First-principles data

Formula, Symmetry, Method, Computed energy band gap [eV]
Ge3As2Te6, R-3m, GW (G0W0 from r²SCAN), 0.26
NaCa2As3, Cmcm, r²SCAN+rVV10, 0.00
CaTaN2, Pmmn, r2SCAN, 0.00
Pt4SnSe6, P3m1, HSE06, 1.36